## an O vacancy near the interface of amorphous Al2O3 on monolayer MoS2, 3.7 Å into the amorphous Al2O3 from interface 1, at a site bonded to 3 Al
r2SCAN+rVV10 results
remark: one site in one model; one charge is only metastable; includes a wider rearrangement of the stack; the defect moves or rebonds away from this site; not converged with the cell's size; a lower structure may be missing; the same calculation in HSE06 missed its lab check
transition level above valence band of monolayer MoS2 (+2/+1): 3.55 eV
transition level above valence band of monolayer MoS2 (+2/0): 2.88 eV